{"compound": "hexagonal Mo3S8Ti", "space_group": "P-6m2", "method": "r2SCAN+rVV10", "near-Fermi-level density of states (DOS, window half-width ≈ 0.4 eV) [states/eV per atom]": 0.139}